Computed values

* Br/Si(001)-(2×1), Br-covered everywhere but the reaction site, reaction SiH4(g) → SiH3* + H* (dissociative adsorption) at the two atoms of one dimer (bare Si and bare Si), 2.36 nm² cell: r2SCAN+rVV10 transition-state interatomic distance of the Si–Si bond made in the reaction 2.84 Å, d(H–Si) at the TS (bond formed) 1.58 Å, TS bond length of the Si–H bond that is cleaved 1.77 Å, lower bound on the imaginary vibrational wavenumber of the transition state 198 cm⁻¹